Simulation summary

triclinic Mg₂SiSeS₃ [P1]; r²SCAN; lowest optical phonon frequency at Γ (imaginary shown as negative): 103.0 1/cm
hexagonal titanium iridium germanide TiIrGe [P6̄m2], under uniaxial strain of +1.5% in the [0001] direction; HSE; lowest optical phonon frequency at Γ (imaginary shown as negative): 110.4 1/cm
Cu3SbTe4 [I-42m]; r²SCAN; lowest optical phonon frequency at Γ (imaginary shown as negative): 53.24 1/cm
trigonal intermetallic WCuAl [P3₁12]; GGA-PBEsol; lowest optical phonon frequency at Γ (imaginary shown as negative): 40.55 1/cm
tetragonal Sr₂STe [P4/mmm], cell parameters taken from Ba₂STe; HSE; lowest optical phonon frequency at Γ (imaginary shown as negative): -62.16 1/cm
rhombohedral indium gallium aluminum antimonide In₂GaAl₂Sb₅ [R3m], pressurized to 0.5 GPa; GGA-PBEsol; lowest optical phonon frequency at Γ (imaginary shown as negative): 27.04 1/cm
hcp Al; vdW-DF3-opt1; lowest optical phonon frequency at Γ (imaginary shown as negative): 133.8 1/cm
hexagonal lead telluride PbTe [P6₃/mmc]; r²SCAN (remark: doubtful: differences from other cells or methods may come from unequal k-meshes, smearings or other settings); lowest optical phonon frequency at Γ (imaginary shown as negative): -27.67 1/cm
trigonal Bi₄Sb₂Se₃ [P3̄m1], cell parameters taken from Bi₄As₂Se₃; r2SCAN+D3(BJ); lowest optical phonon frequency at Γ (imaginary shown as negative): 24.99 1/cm
tetragonal sodium lithium silver iodide NaLi₂AgI₄ [I4̄2m], under uniaxial strain of -4.5% in the [110] direction; GGA-PBEsol; lowest optical phonon frequency at Γ (imaginary shown as negative): 28.39 1/cm; average electronic part of the relative permittivity: 3.540; direction-averaged n(0): 1.881
Zr8Fe3Ni [P422]; GGA-PBEsol; lowest optical phonon frequency at Γ (imaginary shown as negative): 57.69 1/cm
rhombohedral CsClF₆ [R3̄]; r²SCAN; lowest optical phonon frequency at Γ (imaginary shown as negative): 65.97 1/cm; average electronic part of the relative permittivity: 2.420; direction-averaged n(0): 1.556; birefringence (n_e − n_o): 0.016
hexagonal intermetallic Ti₂Pb [P6₃/mmc]; GGA-PBEsol; lowest optical phonon frequency at Γ (imaginary shown as negative): 30.35 1/cm
NiAs-type ScTe [P63/mmc]; optB88-vdW; lowest optical phonon frequency at Γ (imaginary shown as negative): 116.3 1/cm
RbKZn2Bi2 [P-3m1]; PET-OMat-S (machine-learned potential); lowest optical phonon frequency at Γ (imaginary shown as negative): 25.69 1/cm
TaNiGa [F-43m], +1% biaxial strain in the (001) plane; optB88-vdW; lowest optical phonon frequency at Γ (imaginary shown as negative): 185.2 1/cm